Calculations on monoclinic Ag2AlSbTe4 (space group C2) with DFT-HSE06 yield a theoretical minimum vertical band gap of 1.426 eV and a hole conductivity effective mass (directional harmonic mean) of 0.464 m_e.
Calculations on CrFe2Al (space group P4/mmm) with RPA@PBEsol (remark: doubtful: it includes the strain energy of another functional's geometry) yield an E_form of -0.08 eV/atom.
With DFT-r2SCAN, we obtain for rhombohedral Cd2Pb3S3Se2 (space group R-3m) an E_form of -0.66 eV/atom.
Calculations on wurtzite CdS (space group P63mc) (+4.5% shear strain between [0001] and [11-20]) with DFT-r2SCAN yield a strain-induced change in total energy of 2.364 meV/atom and a stress in shear of 0.658 GPa.